Computed values

crystal; symmetry; functional; result
FeTi3V2(PO4)6; R3; r²SCAN+U shifted to the HSE06 gap; "calculated absorption onset relative to the band gap 0.11 eV; energy at which direct absorption first reaches 10 per micrometre 1.49 eV; 589 nm absorption coefficient due to k-conserving transitions 3.5 per μm; limiting efficiency of a 0.5-micrometre-thick solar cell based on the direct absorption spectrum 22.0 %"
K3CaZn2F9 (potassium calcium zinc fluoride); P-3m1; DFT-r2SCAN; VB1–VB2 splitting 0.00 eV
SrLa2Se4 (strontium lanthanum selenide); I-42d; r²SCAN+rVV10; "absolute value of the nuclear quadrupole coupling constant of lanthanum 31.1 MHz; highest nuclear quadrupole resonance frequency of lanthanum 6.47 MHz; EFG Vzz (Se) -3.26 ×10²¹ V/m²; EFG asymmetry parameter η at the Se site 0.74"
Ba2RhPtGe; P4/nmm; DFT-r2SCAN; cell volume per atom 28.9 Å^3/atom
Hf2Zn3Ga3 intermetallic; Pmmm; DFT-r2SCAN; "C11 218 GPa; C12 67.0 GPa; C13 71.5 GPa; C22 213 GPa; C23 67.4 GPa; C33 222 GPa"
KLiPdF6 (potassium lithium palladium fluoride); P312; DFT-r2SCAN; electron effective mass m* 20.00 mₑ
Sc4RuCu2 intermetallic; R-3m; DFT-r2SCAN; "unscreened free-electron (Drude) plasma energy 3.48 eV; lowest plasmon excitation energy 12.93 eV; solar absorptance at zero transmittance 46 %; visible light transmission (VLT) through a 10 nm film 31 %; width of the hyperbolic region 0.00 eV; mean imaginary dielectric constant ε₂ due to interband transitions at wavelengths of 800 to 2500 nm 34"
AlSrB3O6F2; P2_1/c; DFT-r2SCAN; "average QTAIM atomic volume of Sr 17.0 Å^3; average QTAIM atomic volume of Al 3.1 Å^3; average QTAIM atomic volume of B 1.6 Å^3; average QTAIM atomic volume of O 15.7 Å^3; average QTAIM atomic volume of F 14.5 Å^3"
SrAu6Ge; R-3m; DFT-r2SCAN; "Bader partial charge averaged over Sr sites 1.55 e; Bader partial charge averaged over Au sites -0.36 e; Bader partial charge averaged over Ge sites 0.64 e"
Ti5TaAl4 intermetallic; P4/mmm; DFT-r2SCAN; "nearest-neighbour bond length d(Ti–Al) 2.77 Å; nearest-neighbour bond length d(Ti–Ta) 2.81 Å"
BaRhGa3 intermetallic; Imma; DFT-r2SCAN; density of states at the Fermi level 0.33 per eV per atom
SrPb3 intermetallic; Pm-3m; DFT-r2SCAN; "unscreened free-electron (Drude) plasma energy 4.36 eV; lowest plasmon excitation energy 11.82 eV; plasmonic quality factor −ε1/ε2 at 633 nm 1.8; solar absorptance at zero transmittance 18 %; visible light transmission (VLT) through a 10 nm film 23 %; mean imaginary dielectric constant ε₂ due to interband transitions at wavelengths of 800 to 2500 nm 87"
tetratin triphosphide; R-3m; DFT-r2SCAN; "C11 121 GPa; C12 36.0 GPa; C13 25.8 GPa; C33 82.5 GPa; C44 45.6 GPa; C14 12.1 GPa"
Mg2Zn3Al2 intermetallic; C2/m; DFT-r2SCAN; "absolute value of the nuclear quadrupole coupling constant of aluminum 1.57 MHz; highest nuclear quadrupole resonance frequency of aluminum 0.440 MHz"
LaNpF6 (lanthanum neptunium fluoride); Amm2; r²SCAN+U; "abs(m_spin) on Np (SOC) 3.39 μB; spin contribution to the total magnetic moment with SOC 3.88 μB per formula unit"
LaAuAl2 intermetallic; Cmcm; DFT-r2SCAN; "La-5d N(EF) per eV per La atom 0.38; La-4f N(EF) per eV per La atom 0.055; Au-5d N(EF) per eV per Au atom 0.047; Al-3p N(EF) per eV per Al atom 0.14"
GdZr2F11 (gadolinium zirconium fluoride); Ibam; DFT-r2SCAN; "absolute value of the nuclear quadrupole coupling constant of zirconium 27.3 MHz; highest nuclear quadrupole resonance frequency of zirconium 8.13 MHz"
Rb2YAcS4; P2/m; r²SCAN+rVV10 shifted to the HSE06 gap; "static index of refraction (electronic only) 2.10; electronic dielectric constant 4.41; optical constant n at 589 nm 2.19; birefringence Δn at long wavelengths 0.089; refractive-index anisotropy at 589 nm 0.111; Abbe number 16"
Zn2TaMoO6; P21/m; r²SCAN+U; "oxygen 2p occupation number per atom 5.1; normalized first moment of the occupied O 2p projected density of states about the VBM -3.98 eV"
Ir2AuSn4 intermetallic; R-3m; DFT-r2SCAN; "unscreened free-electron (Drude) plasma energy 5.59 eV; lowest unscreened intraband plasma energy over electric-field directions 3.93 eV; lowest plasmon excitation energy 16.06 eV; solar absorptance at zero transmittance 41 %; visible light transmission (VLT) through a 10 nm film 28 %; width of the hyperbolic region 0.00 eV"
ScMo2Fe9 intermetallic; R-3m; DFT-r2SCAN; "bare plasma frequency ωpl 2.93 eV; vF,rms 2.60 ×10⁵ m/s; interconnect figure of merit ρλ 16.1 ×10⁻¹⁶ Ω m²; minimum plasma energy ħω_p 2.88 eV; largest intraband plasma frequency 2.96 eV; ρ0λ along the best axis 15.3 ×10⁻¹⁶ Ω m²"
HfSbSe4; C2/m; r²SCAN+rVV10; "hafnium 5d occupation number per atom 2.6; antimony 5s occupation number per atom 1.7; barycentre of the filled part of the Sb 5s band referenced to the Fermi energy -9.16 eV; antimony 5p occupation number per atom 2.5; selenium 4p occupation number per atom 4.5; barycentre of the filled part of the Se 4p band referenced to the Fermi energy -2.56 eV"
CsLaHgTe3 (cesium lanthanum mercury telluride); Cmcm; r²SCAN+rVV10 shifted to the HSE06 gap; "static index of refraction (electronic only) 2.63; electronic dielectric constant 6.92; optical constant n at 589 nm 3.06; birefringence Δn at long wavelengths 0.194; refractive-index anisotropy at 589 nm 0.303; energy at which direct absorption first reaches 1 per micrometre 1.99 eV"
Sr2PdRhO6 (strontium palladium rhodium oxide); C2/m; DFT-HSE06; calculated band gap 1.02 eV
Y2Ti2Fe15 intermetallic; R-3m; DFT-r2SCAN; "(ρλ)_max (worst transport axis) 22.8 ×10⁻¹⁶ Ω m²; spin polarization P of the electric current 64 %"
MgHf2S4 (magnesium hafnium sulfide); C2/m; DFT-r2SCAN; ΔEf -1.68 eV atom⁻¹
Rb3Ag2CeCl9; P-3m1; r²SCAN+rVV10; VB1–VB2 splitting 0.00 eV
Fe3(BO3)F3; P63/m; r²SCAN+U; "AFM ordering temperature (TN) 29 K; mean-field transition temperature TMF 49 K; Weiss temperature θW -45 K; magnon bandwidth 8.0 meV; maximum spin-wave velocity 1.9 km s⁻¹; magnon velocity (minimum) 1.2 km s⁻¹"
Ti5B2Te; I4/mcm; DFT-r2SCAN; "C11 276 GPa; C12 87.6 GPa; C13 97.9 GPa; C33 205 GPa; C44 97.6 GPa; C66 82.6 GPa"
Cs2Er2PaS6; C2/m; r²SCAN+rVV10; effective mass of holes in the a direction 38 mₑ
Sc4Pt5Cu intermetallic; P4/mmm; DFT-r2SCAN; ΔEf -1.14 eV atom⁻¹
CsNbV2O8 (cesium niobium vanadium oxide); P2_1/m; r²SCAN+SOC; r2SCAN-calculated gap including spin-orbit effects 2.98 eV